DFT results

monoclinic BaZrAsPO8 [Cm, no. 8], -1.6% biaxial strain parallel to (001) / HSE / calculated VBM–CBM gap 6.00 eV